Computed values

| Compound | Space group | Functional | Result |
|---|---|---|---|
| Cs3LiCu2Br8 | C2/m | r²SCAN+U+rVV10 | energy above the convex hull 52 meV per atom; ρ 4.16 g/cc |
| RaAl₂Br₈ | #13 | r²SCAN+rVV10 | energy above the convex hull 0.0 meV per atom; cohesive energy E_c 3.53 eV per atom; ρ 3.88 g/cc; ΔH_f (incl. SOC) -1.612 eV per atom |